Simulation summary

According to HSE06, CuBe3GaO5 [R3m] has a calculated smallest valence-to-conduction band separation at the same k-point of 3.83 eV.